First-principles data

aqueous-phase Si–F bond breaking induced by the OH⁻ ion in SiH(SiH3)2–F (model cluster for halogen-etched silicon), 3 further explicit waters, etchant at 1 mol/L, associative path by LC-ωPBE-D3(BJ)/SMD//B3LYP-D4 (remark: this method missed its lab check) => G(reactant complex) − G(separated reactants) at 25 °C 37.8 kJ mol⁻¹, free energy ΔG of the reaction intermediate referenced to infinitely separated reactants (adduct, 25 °C) -14.6 kJ mol⁻¹, Gibbs energy at 25 °C of the second transition state, where the silicon–fluorine bond breaks, referenced to infinitely separated reactants -5.4 kJ mol⁻¹, ΔG of the product complex vs. separated reactants (25 °C) -32.7 kJ mol⁻¹
gas-phase oxidative addition WCp2 + SiH2Cl2 → WH(SiHCl2)Cp2 by ωB97X-D3(BJ) => Hirshfeld charge q_W in reactant 1 0.20 e, internuclear distance of the reacting Si–H bond in the second reactant 1.47 angstrom, Mayer bond order of the reacting Si-H bond in the second reactant 0.94, net atomic charge of Si in the second reactant from Hirshfeld analysis 0.35 e
oxygen atom at a regular site near the amorphous HfO2/amorphous In2O3 interface, 6.5 Å into the amorphous In2O3 from interface 1, total charge +1, reaction: O-H → H on another O, sought towards the channel's middle by r²SCAN (remark: one path at one site in one model; may include a change elsewhere in the stack; the products have a lower arrangement; not checked against measurements) => reverse energy barrier 0.31 eV
cyclopentadienyl adsorbates on molybdenum (111), 1.55 nm² cell by rev-vdW-DF2 (remark: lies above a mixture of thinner and denser layers in rev-vdW-DF2) => work function at an adsorbate density of 3.2 nm⁻² 3.52 eV, average QTAIM (Bader) charge per adsorbate at 3.2 nm⁻² -0.86 e
the reaction CH2CH* + O* → CH2C* + OH* on Ru(0001) by optB88-vdW//rev-vdW-DF2 (remark: the same calculation in rev-vdW-DF2 missed its lab check) => energy barrier measured from the isolated adsorbed reactants 1.34 eV
AlF on Al-terminated Al3Ti(110) by rev-vdW-DF2 => shortest Al–Ti bond length between adsorbate and surface 2.54 angstrom, d_min(Al_ads-Al_surf) 2.92 angstrom, adsorbate Al–F bond length 1.67 angstrom
Ni(CH3C(O)CC(CH3)O)(acac) adsorbed on Al/Ni-terminated NiAl(110), acac: acetylacetonate by rev-vdW-DF2 => largest C-O bond length inside the adsorbate 1.32 angstrom, adsorbate Ni–C bond length 2.05 angstrom
methylated a-SiO2 (SiOCH model) with 2.8 Si-CH3 and 1.4 OH per nm², reaction O-H* + SiMe3(NEt2) → O-SiMe3* + HNEt2 (SiMe3(NEt2) = (diethylamino)trimethylsilane), 1.45 nm² cell, gas at 10 Pa by transition-state theory on optB88-vdW//r2SCAN+rVV10 (remark: r2SCAN+rVV10 missed its lab check on sticking probabilities; one patch of a glass that a learned potential made; the slab may have a lower form) => Arrhenius activation energy for reaction from the adsorbed state (250 °C) 0.48 eV, log10(k/s⁻¹) from the adsorbed state at 250 °C 7.0, log10 of the reverse rate constant in s⁻¹ at 250 °C 0.2, log10 of the reactive uptake coefficient at 250 °C -2.7
amorphous Rh80O20, melt-quenched, atoms at rest by PBEsol + Kubo-Greenwood (remark: the same calculation in r2SCAN missed its lab check on glasses; a learned potential made the glass) => residual (temperature-independent) part of the resistivity 93.1 μΩ cm
monoclinic Ga1 In1 O4 Zn1 [P2/m], point defect Ga(i), with its cations ordered, net spin 0 μB at charge +3 and 1 μB at charge +2, in a metastable form at charge +3 by HSE06 (remark: the same atoms are lower as another defect; one charge is never the lowest (negative U); from an extrapolated curve; such barriers missed their lab check, and real ones can be far lower) => classical activation energy for electron capture at charge +3, from the CC diagram 0.04 eV, Marcus-theory energy barrier to electron capture, initial charge +3 0.06 eV, Marcus-theory energy barrier to hole capture, initial charge +2 0.84 eV
gas-phase reaction IrCp(CO)(NCMe) → IrCp(CO) + MeCN, NCMe: acetonitrile by PBE0-D3(BJ) (remark: not checked against measurements; a ground state's spin is unsure) => BDE at 298 K 163.0 kJ mol⁻¹, ΔrS(298 K, 1 bar) 154 J/(mol K)
the gas-phase ligand exchange MoO2Cl2 + Al(CH3)3 → MoO2(CH3)Cl + Al(CH3)2Cl by ωB97X-D3(BJ) => entropy of the singlet transition state relative to the separated reactants at 298 K and 1 bar -184.5 J/(mol K), change in zero-point energy on going from the free reactants to the singlet transition state 5.9 kJ mol⁻¹
Cl2 on the Ge(100)-(2×1):Cl surface, one Cl on every dimer atom, coverage 0.78 per nm², intact by r2SCAN+rVV10 (remark: not checked against measurements; at best metastable, as a reacted form is lower in r2SCAN+rVV10) => E_ads (negative for stable adsorption) -0.19 eV
perovskite SrTiO3 with 2 Sc for Ti and 1 O vacancy in 8 formula units, lowest arrangement found, stress-free, space group P1, pseudocubic axes a ≤ b ≤ c by PBEsol (remark: the same calculation in r2SCAN+rVV10 missed its lab check; the cell is polar, so this may be a frozen ferroelectric's response; omits the quantum motion that keeps real SrTiO3 non-polar) => polar soft-mode frequency ω_SM along a 76 cm-1, soft-mode frequency along the b axis 35 cm-1, soft-mode frequency (E ∥ c) 81 cm-1, relative contribution of the soft mode to the lattice dielectric constant along a 0.51, fraction of the b-axis ionic permittivity due to the soft mode 0.29, c-axis soft-mode contribution normalized to the c-axis ionic dielectric constant 0.22
gaseous ClO3, name: chlorine trioxide by r2SCAN-D4//ωB97X-D3(BJ) (remark: not checked against measurements) => vertical IE 12.00 eV, first adiabatic ionization energy 11.00 eV, vertical electron affinity EA_v 3.00 eV, vertical detachment energy (VDE) of the anion 4.13 eV
suspended 8-cation-layer-thick TiO2 membrane cut parallel to the (112) plane of anatase (I41/amd), bare by r2SCAN+rVV10 (remark: not checked against measurements) => effective coordination number in cation layer 1 from the surface, averaged over both faces 4.2, effective coordination number in cation layer 2 from the surface, averaged over both faces 5.9, effective coordination number in cation layer 3 from the surface, averaged over both faces 6.0, effective coordination number in cation layer 4 from the surface, averaged over both faces 6.0
gas-phase dissociative electron attachment e⁻ + HfI(NMe2) → HfI⁻ + NMe2 by PBE0-D3(BJ)//ωB97X-D3(BJ) (remark: not checked against measurements) => thermochemical reaction threshold ΔE(0 K) 3.21 eV
Si-I, C(i)-Sn(Si) pair, charge +1, Cs symmetry by PBEsol at r2SCAN's lattice => ⟨d(C–Si)⟩ (defect C, 3 neighbors, 64-site cell, 1 k-point) 1.807 angstrom
SiH2N(C(CH3)(NCH3))(CH3)* + H* formation from SiH3N(C(CH3)(NCH3))(CH3)* on (100)-oriented, nickel-terminated δ-Ni2Si (axes chosen so that b < a < c) by RPBE//rev-vdW-DF2 (remark: not checked against measurements) => reaction energy relative to isolated adsorbed species, without coadsorbate interactions 0.05 eV
TaN [P-6m2], WC-type structure, in shear on (10-10) along [0001], other stresses relaxed by RPBE => true stress in shear at 15% strain 23.4 GPa, true stress in shear at 17.5% strain 22.7 GPa
AlH2I adsorbed at the Al-terminated γ-TiAl(110) surface by rev-vdW-DF2 (remark: this method missed its lab check on binding energies; a bond is so stretched that an adsorbate may be little more than its pieces) => Gibbs adsorption energy within the harmonic approximation at 200 °C and 10 Pa -0.90 eV, Gibbs adsorption energy within the harmonic approximation at 300 °C and 10 Pa -0.63 eV, Gibbs adsorption energy within the harmonic approximation at 400 °C and 10 Pa -0.37 eV
wurtzite-type AlN with zinc substituted on 8.33% and silicon on 8.33% of the cation sites, stress-free, one quasi-random Al40Zn4Si4N48 cell by r2SCAN+rVV10 => longitudinal acoustic velocity along c (open circuit) 10.68 km s⁻¹
gaseous S(OH), name: hydroxosulfur by binary-encounter-Bethe (BEB) theory on Hartree-Fock orbitals with an ωB97M-V threshold (remark: not checked against measurements) => total electron-impact ionization cross section at 10 eV 0.0294 Å², total electron-impact ionization cross section at 12 eV 0.346 Å², total electron-impact ionization cross section at 15 eV 0.923 Å², total electron-impact ionization cross section at 20 eV 1.94 Å², total electron-impact ionization cross section at 30 eV 3.49 Å², total electron-impact ionization cross section at 50 eV 4.80 Å²
surface reaction SiHF3* → SiHF2* + F* on the Si-terminated PtSi(011) surface (axes b < a < c) by r2SCAN+rVV10//rev-vdW-DF2 (remark: not checked against measurements) => reaction energy relative to isolated adsorbed species, without coadsorbate interactions -1.20 eV